Formula, Symmetry, System, Functional, Remark, Result
InGa5As6, P1, "neutral Ga vacancy (site 4 of 5), 24-atom cell", MS2, "doubtful: the moment doesn't fit the electron count, so bands are partly filled on this k-mesh", total spin moment per cell 0.545 Bohr magnetons; maximum atom-resolved spin moment 0.091 Bohr magnetons
HfZrTiGeO₈, I4̄, -, DFT (PBEsol), doubtful: it includes the strain energy of another functional's geometry, ΔE_f -3.03 eV atom⁻¹
Mg2SnS3, P-3m1, "(10-10) surface, 13.1 Å film", DFT (r2SCAN), -, EA 2.94 eV
Li₂CdSiO₄, Pmn2₁, -, DFT (LDA), -, ΔE_f -2.49 eV atom⁻¹
TiNbO₄ (100), Imm2, d_slab = 3.9 Å, DFT (PBEsol), -, average nearest-neighbor distance 1.847 Å; slab thickness d between the centres of the outermost atoms 2.357 Å; separation of the closest pair of atoms 1.832 Å
LaTi2BiO6, Pmm2, -, DFT (PBEsol), doubtful, D(E) averaged from about 0.4 eV below to about 0.4 eV above E_F 0.328 states/eV per atom; spin polarisation in the vicinity of the Fermi level 18.70 %
Zn₅S₄Te, I4̄m2, -, Stillinger-Weber (force field), -, volume per atom 21.7 Å3/atom
HfTiN2, P-3m1, -, DFT (PBEsol), -, D(E) averaged from about 0.2 eV below to about 0.2 eV above E_F 0.405 states/eV per atom; mean magnitude of the group velocity on the Fermi surface 4.365 10⁵ m/s
SnSi₃, P2/m, -, DFT (r2SCAN), -, ΔE_f 0.12 eV atom⁻¹
CdBrCl, Pmm2, -, DFT (PBE), doubtful: it includes the strain energy of another functional's geometry, energy relative to the composition-weighted average of CdCl₂ and CdBr₂ in their P4̄m2 forms 1.217 meV atom⁻¹
ZrPI, P3m1, "sheet, 1 layer", r2SCAN+rVV10, doubtful, EA 4.84 eV
TaTi3Se8, P-3m1, "neutral Ti vacancy (site 1 of 2), 36-atom cell, from the pure elements", MACE-MPA-0 (machine-learned potential), doubtful: it includes the strain energy of another functional's geometry, formation energy 5.15 eV
SnGeS₂Se₂, Pm, "isolated sheet, 1L", r2SCAN+rVV10, doubtful, valence band maximum below the vacuum level 6.38 eV
ZnGeN2, P21/c, "(010) surface, 9.6 Å film", PET-OMat-S (machine-learned potential), -, surface energy σ 1.23 J/m2
MgCdZn2S4, R3m, "(11-20) surface, 3.9 Å film", vdW-DF-cx, -, valence band maximum below the vacuum level 6.12 eV
AgAl, Pm, "Ga substituting for Al (site 2 of 4), 1 in 16", optB88-vdW, doubtful: it includes the strain energy of another functional's geometry, ΔE_sub 0.18 eV